r²SCAN+U gives WNb2Cr3O12 (I4_1md, no. 109) a density of 6.11 g/cm3 and a decomposition energy (negative if stable) of 11 meV per atom.